Formula; Space group; Functional; Width of the photon-energy range with hyperbolic dispersion [eV]; Interband ε2 averaged over 800–2500 nm
MgHfNi2; P4/mmm; r²SCAN; 0.00; 19